Compound & Space group & Case & Theory & Remark & Highest phonon wavenumber at q = 0 (without LO–TO splitting) [1/cm] \\
\hline
InHCl & I4/mmm & at 6 GPa & HSE & doubtful: two programs disagree under PBEsol; without LO-TO splitting & 4303 \\
trigonal Hf$_2$SSe$_2$Te & P3m1 & +1.5% uniaxial strain along [11-20] & rev-vdW-DF2 & without LO-TO splitting & 289 \\
B2 RuZr & - & - & HSE & without LO-TO splitting & 192 \\
rhombohedral Ba$_2$AuSi & R3m & - & HSE & without LO-TO splitting & 218 \\